r2SCAN meta-GGA predicts that an In atom (bonded to 5 O; 2.10 Å from the defect) at an O vacancy (charge +2; the missing O was bonded to 1 In, 1 Ga and 1 Zn; nearest metals In at 2.1 Å, Zn at 2.2 Å, Ga at 2.4 Å, Zn at 2.9 Å and Zn at 3.0 Å) in amorphous InGaZnO4 (remark: such values missed their lab check, which had only other elements; a learned potential made the glass) has a ¹¹⁵In C_Q of -218 MHz and an asymmetry η_Q of the quadrupole coupling tensor of 0.40.